r2SCAN meta-GGA predicts that Ag segregant at the coincidence interface between Rh(111) and β-Si3N4(0001) (minimum-energy site, areal solute density 1/1.56 nm⁻², commensurate 25:3 surface cells, θ = 30°, ε(Si3N4) = 2%, 2%) (remark: an idealized interface, with no sites tried inside the Si3N4) has a closest Ag-Rh separation at the solute atom of 2.68 Å, a closest Ag-Si separation at the solute atom of 2.84 Å, a closest Ag-N separation at the solute atom of 2.86 Å, a q_Bader of the Ag solute of 0.16 e and a volume of the Voronoi polyhedron around the Ag solute of 15.9 Å3.